[r²SCAN] near-interface Ga_In plus H in an a-HfO2/a-In2O3 stack, 3.1 Å into the amorphous In2O3 from interface 1 (remark: one site in one model; shallow levels aren't counted): stable charge with the Fermi level at the VBM of amorphous In2O3 = 3 e, stable charge with the Fermi level at the CBM of amorphous In2O3 = 1 e